Calculated properties

Crystal  Symmetry  System  Theory  Remark  Defect formation enthalpy ΔHf [eV]
selenium  P3₁21  V_Se (q = 0), 27-atom cell, from the pure elements  SevenNet-l3i5+D3(BJ) (machine-learned potential)  -  0.87
2H-molybdenum diselenide  -  V_Se (q = 0), under +3.6% of biaxial strain in the (0001) plane, 24-atom cell, Mo-rich  LDA  doubtful: it includes the strain energy of another functional's geometry  2.67
A15 Mo₃Al  Pm3̄n  Al_Mo (q = 0), 32-atom cell, Al-rich  PET-OMat-S (machine-learned potential)  -  0.33
ordered In₀.₅Ga₀.₂₅Al₀.₂₅As  R3m  V_In (q = 0) (site 1 of 2), 32-atom cell, from the pure elements  PBEsol  doubtful  2.87
ordered In₀.₅Ga₀.₅P₀.₂₅As₀.₇₅  R3m  V_Ga (q = 0) (next to 3 As and 1 P), 32-atom cell, from the pure elements  PBEsol  -  3.30
ordered ZnSe₀.₅Te₀.₅  P3m1  V_Te (q = 0), 36-atom cell, from the pure elements  PBE  doubtful: it includes the strain energy of another functional's geometry  2.09
Bi1 Sb1 Se3  R3m  Sb_Se (q = 0) (next to 3 Sb), under -0.5% of biaxial strain in the (0001) plane, 35-atom cell, from the pure elements  PBE+D3(BJ)  -  0.98
ordered Si₀.₁₂₅Ge₀.₈₇₅  P4̄2m  V_Ge (q = 0) (site 1 of 3), under -1.5% of biaxial strain in the (001) plane, 32-atom cell, Ge-rich  PBEsol  doubtful: it includes the strain energy of another functional's geometry  2.25
wurtzite silicon carbide  -  V_C (q = 0), 48-atom cell, Si-rich  MACE-MPA-0 (machine-learned potential)  -  2.76
romarchite (stannous oxide)  -  V_Sn (q = 0), 32-atom cell, O-rich  PBEsol  doubtful: it includes the strain energy of another functional's geometry  -0.23
Be4 Ni1 Si1  F4̄3m  Ni_Be (q = 0), 24-atom cell, from the pure elements  PET-OMat-S (machine-learned potential)  -  -1.59
Ga1 Th2  I4/mcm  V_Th (q = 0), 24-atom cell, Th-rich  PBEsol  -  2.98
Al2 Ga3 In1 P6  P1  V_P (q = 0) (site 6 of 6), 24-atom cell, from the pure elements  PBE  -  3.31
Hf1 Se1 Te1  -  V_Hf (q = 0) in a sheet, under +4.8% of biaxial strain in its plane, 36-atom cell, from the pure elements  WC  doubtful: it includes the strain energy of another functional's geometry  5.15
BiSbTe2  P3m1  neutral Bi vacancy (site 2 of 3), 36-atom cell, from the pure elements  PBE+D3(BJ)  doubtful  1.84
ordered Ta₀.₄Nb₀.₆P  P6̄m2  V_P (q = 0) (site 3 of 3), 30-atom cell, from the pure elements  PBEsol  doubtful  4.07